Computed values

r2SCAN+rVV10 gives Co-site Pd (Pd_Co) in tetragonal Co1 Sn2 (No. 140) (1/8 substitution) a density of states within about 0.4 eV of the Fermi level of 0.459 states/eV per atom.